Computed values

formula  space group  case  functional  result
In2LaPd4  -  (101) film, about 9 Å thick (on the ordered crystal's own axes)  r2SCAN meta-GGA  workfunction 4.42 eV
CsF2H4K5  #12  -  PET-MAD-S 1.6 (machine-learned potential)  bulk modulus K 19 GPa